DFT results

Within transition-state theory on r²SCAN+rVV10, the reaction MoF6 → MoF5* + F* at a full inhibitor layer of butylphosphonic acid (bound by BuPO3H2 → PC4H10O3* + ½ H2; 5.6 per nm²) on bare TiN(100) (1.78 nm² cell, gas at 10 Pa) (remark: not checked against measurements; from a constrained structure, not a true saddle; its electronic state is in doubt; the adsorbed precursor is ionized, so this holds only at about one per cell; the final products' energy is unknown; with estimated vibrations) is found to have a log10 of the net rate per site in s⁻¹ at 250 °C, ignoring competing reactions of -48.7, a log10 of the net rate per site in s⁻¹ at 400 °C, ignoring competing reactions of -38.0 and a log10 of the net rate per site in s⁻¹ at 550 °C, ignoring competing reactions of -31.2.

Within transition-state theory on r²SCAN+rVV10, the reaction O-H* + HfCp(NMe2)3 → O-Hf(C5H5)(NMe2)2* + HNMe2 (HfCp(NMe2)3 = (cyclopentadienyl)tris(dimethylamido)hafnium) at a full inhibitor layer of iodoethane (bound by EtI → C2H5* + I*; 1.7 per nm²) on amorphous HfO$_{2}$ surface with an OH density of 6.7 nm⁻² (supercell area 1.19 nm², p$_{gas}$ = 10 Pa) (remark: not checked against measurements; a spectator ligand has slipped on or left its metal; from a constrained structure, not a true saddle; one patch of a glass that a learned potential made; with estimated vibrations) is found to have a log10 of the net rate per site in s⁻¹ at 150 °C, ignoring competing reactions of -4.2, a log10 of the net rate per site in s⁻¹ at 250 °C, ignoring competing reactions of -4.8 and a log10 of the net rate per site in s⁻¹ at 350 °C, ignoring competing reactions of -5.2.